DFT results

GGA-PBEsol gives monoclinic Ge2BiSbS5 (space group Cm, #8) (remark: doubtful: the cell and its end members may not have kept one structure) an excess enthalpy over a mechanical mixture of Cm Ge2Bi2S5 and Cm Ge2Sb2S5 of 1.199 meV atom⁻¹.